First-principles data

Ga6CuPd5 [Cmmm], (010) slab, 13.0 Å thick film by r²SCAN+D3(BJ) -> surface energy γ 1.24 J/m²
Ag3Al5 [Cm], (010) surface, 4.4 Å film by PET-OMat-S (machine-learned potential) -> surface energy γ 0.85 J/m²
RuWNbTa [F-43m], (110) slab, 6.7 Å thick film by r²SCAN+SOC (remark: doubtful: it includes the strain energy of another functional's geometry) -> surface energy γ 3.04 J/m²
Ag5La4Sr [P4/mmm], (110) slab, 5.3 Å thick film by AM05 (remark: doubtful: it includes the strain energy of another functional's geometry) -> surface energy γ 0.87 J/m²
CuPd2La2 [Immm], (100) slab, 6.8 Å thick film by PBEsol -> surface energy γ 1.21 J/m²
BiAlNi2Ti2 [I-42d], (110) slab, 10.3 Å thick film by HISS+SOC (remark: doubtful: it includes the strain energy of another functional's geometry) -> surface energy γ 1.86 J/m²
Pt2YCa [P4/mmm], (110) slab, 4.9 Å thick film by HISS+SOC (remark: doubtful: it includes the strain energy of another functional's geometry) -> surface energy γ 0.91 J/m²
AgCu4 [P4/mmm], (101) surface, 10.6 Å film by BEEF-vdW (remark: doubtful: it includes the strain energy of another functional's geometry) -> surface energy γ 1.21 J/m²
ordered In0.5Al0.5S [C2], (100) slab, 5.0 Å thick film by HSEsol (remark: doubtful: it includes the strain energy of another functional's geometry) -> surface energy γ 0.15 J/m²
CuLi5O4 [C2/m], (100) slab, 8.9 Å thick film by PBEsol -> surface energy γ 1.49 J/m²
SrPd2Sb2 [P4/nmm], (100) surface, 13.9 Å film by HSE06 (remark: doubtful: it includes the strain energy of another functional's geometry) -> surface energy γ 0.70 J/m²
CuRh3 [P-6m2], (11-20) slab, 5.3 Å thick film by HSE12 (remark: doubtful: it includes the strain energy of another functional's geometry) -> surface energy γ 2.25 J/m²
WMo2Si6 [Fmmm], (001) surface, 13.6 Å film by r2SCAN -> surface energy γ 2.29 J/m²
Co4Ir [I4/m], (100) slab, 8.4 Å thick film by r2SCAN -> surface energy γ 2.58 J/m²
Co3Pd [I4/mmm], (100) surface, 5.4 Å film by HISS (remark: doubtful: it includes the strain energy of another functional's geometry) -> surface energy γ 1.13 J/m²
CoSnMgF6 [P312], (11-20) slab, 8.0 Å thick film by CHGNet 0.3.0 (machine-learned potential) -> surface energy γ 0.26 J/m²
RaPo3 [P4/mbm], (100) slab, 12.3 Å thick film by PBEsol -> surface energy γ 0.30 J/m²
Sn2Pt4YCa [P-6m2], (11-20) slab, 9.0 Å thick film by PET-MAD-S 1.6 (machine-learned potential) -> surface energy γ 1.20 J/m²
V2Sc2O7 [C2/m], (010) slab, 4.4 Å thick film by r²SCAN+D3(BJ) -> surface energy γ 1.69 J/m²
Sc2Se3 (scandium(III) selenide) [P2_1/m], (010) slab, 9.5 Å thick film by r2SCAN -> surface energy γ 0.76 J/m²
LaIrGe2 [Cmcm], (001) surface, 8.7 Å film by rev-vdW-DF2 (remark: doubtful: it includes the strain energy of another functional's geometry) -> surface energy γ 1.21 J/m²
In5Ag [P4/mmm], (110) slab, 6.9 Å thick film by rMS-RPBEl (remark: doubtful: it includes the strain energy of another functional's geometry) -> surface energy γ 0.37 J/m²
Ti3Hf2CN4 [I4mm], (110) slab, 8.7 Å thick film by HSEsol (remark: doubtful: it includes the strain energy of another functional's geometry) -> surface energy γ 1.58 J/m²
Sr2CN2F2 [P-3m1], (11-20) surface, 4.0 Å film by HSE06 -> surface energy γ 0.47 J/m²
WP2 [Cmc21], (100) surface, 6.3 Å film by r²SCAN+SOC (remark: doubtful: it includes the strain energy of another functional's geometry) -> surface energy γ 2.47 J/m²
La2PtAl [R3m], (11-20) surface, 11.3 Å film by r²SCAN+rVV10 -> surface energy γ 1.28 J/m²
LaY4Ag [P4/mmm], (101) surface, 10.4 Å film by r2SCAN -> surface energy γ 1.08 J/m²
Ag4NiSc5 [P4/mmm], (110) slab, 9.3 Å thick film by PBEsol -> surface energy γ 1.25 J/m²
HfAu2Zn [Fm-3m], (110) surface, 4.6 Å film by HSE06 (remark: doubtful: it includes the strain energy of another functional's geometry) -> surface energy γ 1.20 J/m²
Ta3NbC2N2 [P-6m2], (11-20) surface, 6.0 Å film by HSE06 (remark: doubtful: it includes the strain energy of another functional's geometry) -> surface energy γ 2.97 J/m²
Zn5Rh2La [Immm], (010) slab, 7.5 Å thick film by HSEsol (remark: doubtful: it includes the strain energy of another functional's geometry) -> surface energy γ 1.16 J/m²
Pd2NiAu [R-3m], (10-10) surface, 6.4 Å film by HSE06 (remark: doubtful: it includes the strain energy of another functional's geometry) -> surface energy γ 1.48 J/m²